With MACE-MPA-0 (machine-learned potential), we obtain for Zr₈Ni₂AlGa (space group P422) a formation enthalpy of -0.35 eV atom⁻¹. Calculations on Sr₄Mn₃ReSi₄ (space group I4̄2m) with r2SCAN (remark: doubtful: the cell and its end members may not have kept one structure) yield an excess enthalpy over a mechanical mixture of P4/nmm SrMnSi and P4/nmm SrReSi of -70.66 meV per atom. Calculations on the (100) surface of PtNi3 (space group I4/mmm) (9.0 Å film) with r2SCAN yield a surface energy γ of 2.39 J/m^2. Calculations on the (112̄0) face of Co₄Pt₂Cu (space group R3̄m) (6.5 Å thick film) with r2SCAN (remark: doubtful: it includes the strain energy of another functional's geometry) yield a surface energy γ of 1.96 J/m^2. Calculations on the Sn_Tl defect in Ra₂TlTaO₆ (space group Fm3̄m) (1 of 4 replaced) with TASK yield a calculated widest DOS gap near the Fermi level EF of 2.530 eV and a calculated energy of the lowest unoccupied state relative to the highest occupied state of 0.000 eV. With HSE06, we obtain for a (100) film of BaZnTiSe4 (about 12 Å thick (on the ordered crystal's own axes), with Te for the outermost Se) an electron affinity χ of 3.90 eV. Calculations on OsRuFe2P4 (space group Pm) with r2SCAN yield a volume of 12.4 Å3/atom. Experimentally, IrO2 (P42/mnm) has a formation enthalpy of -240.2 kJ/mol. With LDA, we obtain for pyrite IrO₂ (remark: doubtful: it includes the strain energy of another functional's geometry) a formation enthalpy of -1.21 eV atom⁻¹.